Computed values

compound & symmetry & theory & harmonic mean of the directional hole effective masses [m₀] & median photon energy of the optical transitions [eV] \\
\hline
Pb$_3$Mg$_2$Se$_3$S$_2$ & Imm2, #44 & r²SCAN & 0.303 & 3.718 \\